crystal & symmetry & functional & volume [Å3/atom] \\
\hline
Ba2SrTi3O9 & P4/mmm & SevenNet-l3i5 (machine-learned potential) & 12.8 \\